With rev-vdW-DF2, we obtain for the band of the torsion of OH bonded to Si (one mode per cell) at the reacting site after the step Ge-O-H* + Hf(NMe2)4 → Ge-O-Hf(NMe2)3* + HNMe2 (earlier: GeCl4 binds at O-H and loses Cl as HCl, then H2O replaces the grafted group's Cl with OH, releasing HCl (three times)) on low-cristobalite SiO2(101) (single-silanol coverage: 4.9 nm⁻²) (1.6 nm² cell) (remark: not checked against measurements; the product may have lower forms) an infrared intensity per cell for polarization perpendicular to the surface of 2.3 km/mol.